Calculated properties

We ran r²SCAN on the barium scandium tantalum sulfide Ba2ScTaS6 [R-3m] and found that its r2SCAN gap without the coupling is 0.44 eV.
We ran r²SCAN on the Y-Ni-Al compound Y3NiAl5 [P-62m] and found that its mean Bader basin volume (Y) is 16.4 Å³, its mean Bader basin volume (Ni) is 23.5 Å³ and its mean Bader basin volume (Al) is 21.5 Å³.
When the lead tin selenide Pb2Sn3Se6 [C2/m] is calculated with r2SCAN+rVV10, the permittivity at 633 nm (ε1) is 18 and the permittivity at 633 nm (ε2) is 12.
We ran r2SCAN+U on LiNi2P3O10 [P21/m] and found that its hole mass (at 2° from a) is 2.3 m_e, its hole mass (along b) is 4.2 m_e and its hole mass (at 2° from the normal to the ab plane) is 35 m_e.
We ran r²SCAN on Lu3O4Br [Cmcm] and found that its mean Bader basin volume (Lu) is 12.7 Å³, its mean Bader basin volume (O) is 14.7 Å³ and its mean Bader basin volume (Br) is 32.7 Å³.
We ran r²SCAN on the strontium copper nitride SrCuN [C2/c] and found that its mean Bader charge (Sr) is 1.44 e, its mean Bader charge (Cu) is 0.17 e and its mean Bader charge (N) is -1.61 e.
When the Ni-Pd-Ag compound NiPd14Ag [Amm2] is calculated with r²SCAN, the resistivity times mean free path along worst axis is 13.8 ×10⁻¹⁶ Ω m² and the spin polarisation of current is 23 %.
We ran r²SCAN on the calcium nickel copper antimonide Ca2Ni3CuSb4 [P-4m2] and found that its states at the Fermi level per eV per atom of its element (Ca 3d) is 0.21, its states at the Fermi level per eV per atom of its element (Ni 3d) is 0.54, its states at the Fermi level per eV per atom of its element (Cu 3d) is 0.12, its states at the Fermi level per eV per atom of its element (Sb 5s) is 0.045 and its states at the Fermi level per eV per atom of its element (Sb 5p) is 0.37.